Computed values

FKXe34 (space group #187), (11-22)-oriented surface by r2SCAN+rVV10 → ionization potential 2.77 eV
cesium sodium thallium fluoride Cs2NaTlF6 (space group #225), (110)-oriented surface by r2SCAN+rVV10 → ionization potential 7.80 eV
copper vanadium oxide CuV2O6 (space group #15), (101)-oriented surface by r2SCAN → ionization potential 8.09 eV
Zr6VBr11 (space group P-1), (010) surface by r2SCAN+rVV10 → ionization potential 4.61 eV
ClNZn2 (space group #164), (0001)-oriented surface by r2SCAN+D4 → ionization potential 4.28 eV
MgMnO6Te (space group #149), (0001)-oriented surface by r2SCAN+U → ionization potential 8.64 eV
As2Cd2Se2Sr3 (space group #166), (10-17)-oriented surface by r2SCAN → ionization potential 3.94 eV
B2Po2O7 (space group C2/m), (11-1) surface by PBEsol → ionization potential 5.70 eV